Calculated properties

## rocksaline MgMoN2
r2SCAN+rVV10 results
formation energy: -1.13 eV per atom

## Fe2Nb2SnTe (space group P-4m2)
r2SCAN+rVV10 results
bulk modulus: 179 GPa

## CuIn (space group P6_3/mmc)
r2SCAN+rVV10 results
shear modulus: 18 GPa
Young's modulus: 51 GPa

## B6CoMg2 (space group Pmma)
PBEsol results
density: 3.69 g/cm³
energy above competing phases: 28 meV/atom
states at Fermi level: 0.18 per eV per atom

## NdCoSb2 (space group P4/nmm)
r2SCAN results
remark: 4f moments left out
largest atomic moment: 1.42 μB
magnetisation: 0.00 T
size of the spin polarisation at Fermi level: 0.00 %
lead of parallel spins over the best other order: -14 meV per magnetic atom

## Cd3Hg3S8Zn2 (space group R3m), temperature: 300
Boltzmann equation in r2SCAN+rVV10 results
mean lattice thermal conductivity at 300 K by the Boltzmann equation in r2SCAN: 1.12 W/(m K)
lattice thermal conductivity in its worst direction at 300 K by the Boltzmann equation in r2SCAN: 1.09 W/(m K)
ratio of the best direction's lattice thermal conductivity to the worst's at 300 K by the Boltzmann equation in r2SCAN: 1.05
mean width of the phonons, as a share of their frequency, in r2SCAN with dispersion forces at 300 K: 3.4 %
share of the lattice thermal conductivity that is tunnelling between modes at 300 K by the Boltzmann equation in r2SCAN: 14.10 %

## BaLa2S4 (space group I-42d)
r2SCAN results
formation energy: -2.50 eV per atom

## HNdO2 (space group P2_1)
r2SCAN+rVV10 results
density: 5.92 g/cm³
energy above competing phases: -23 meV/atom
experiment: HNdO2 (monoclinic, P21/m): density 5840 kg/m³

## YSbO4 (space group C2/c)
r2SCAN results
density: 6.13 g/cm³
energy above competing phases: 41 meV/atom
cohesive energy: 5.59 eV/atom

## C3STi4 (space group P6_3/mmc)
r2SCAN results
volume: 11.3 Å³ per atom

## In3SbTe3 (space group Cm)
HSE06 results
theoretical least direct gap: 0.76 eV

## CsIr3Te8 (space group P-1)
r2SCAN results
shear modulus: 15 GPa
Young's modulus: 38 GPa

## PdS (space group P4_2/mmc)
r2SCAN+rVV10 results
formation energy: -0.44 eV per atom
experiment: PdS (P42/m): formation enthalpy -75 kJ/mol

## GePaTc (space group Pnma)
PBEsol results
formation energy: -0.52 eV per atom

## Be4CuO5 (space group P4_2/mmc)
HSE06, on the structure from r2SCAN+U results
electronic permittivity: 3.44

## Lu4SiAsSe2 (space group I-4m2), spin-orbit: if heavy
the Boltzmann equation for a metal (on r2SCAN's electron-phonon coupling, with PBEsol's spin-orbit correction) results
phonon-limited resistivity at 300 K in r2SCAN, with any correction for spin-orbit coupling: 18.21 μΩ cm
phonon-limited resistivity at 300 K along the best direction in r2SCAN, with any correction for spin-orbit coupling: 16.81 μΩ cm
ratio of the highest to the lowest resistivity by direction in r2SCAN, with any correction for spin-orbit coupling: 1.30
mean free path of electrons at 300 K in r2SCAN, with any correction for spin-orbit coupling: 14.7 nm
Drude lifetime of the electrons at 300 K in r2SCAN, with any correction for spin-orbit coupling: 18.4 fs
resistivity at 300 K of a square wire 8 nm wide in r2SCAN, with any correction for spin-orbit coupling: 34.1 μΩ cm

## BeCu2S4Si (space group I-4)
TASK results
theoretical excess of the least direct gap over the band gap in TASK: 0.00 eV

## Fe3CoSi4 (space group P3), (10-11) surface
PBEsol results
surface energy: 2.46 J/m²

## TaCuSi (space group P-62m)
Meep, on r2SCAN results
contrast of the mask's dense lines: 96.1 %
mask's difference in best focus between two pitches: 5.4 nm

## CaH3Ni (space group Pm-3m)
r2SCAN, for the best-conducting or the mean polarisation results
energy of the lowest plasmon for the best-conducting or the mean polarisation: 1.96 eV

## CaY3C6 (space group R3c)
r2SCAN results
theoretical band gap: 0.00 eV

## Dy2S3 (space group Pnma)
r2SCAN results
remark: 4f moments left out
net magnetic moment: 0.00 μB per atom

## ILaMgO6 (space group P312), temperature: 300
r2SCAN results
lattice thermal conductivity along c at 300 K by the Boltzmann equation in r2SCAN: 6.22 W/(m K)

## BLiO2 (space group I-42d), bands: hse06, direction: fastest, kelvin: 300, field: 100, length: 50
ensemble Monte Carlo (on r2SCAN's valleys corrected by HSE06) results
mean velocity of electrons over their first 50 nm at 100 kV/cm: 0.97 10⁷ cm/s
electron mobility along the field by Monte Carlo: 220 cm²/(V s)